Calculated properties

| formula | case | method | remark | C_Q(¹⁷O) [MHz] |
|---|---|---|---|---|
| amorphous InGaZnO4 | O atom (bonded to 1 Ga and 2 Zn at 1.87 to 2.07 Å), defect-free, quenched sample 5 | r²SCAN with semicore states | such values missed their lab check; a learned potential made the glass | -4.40 |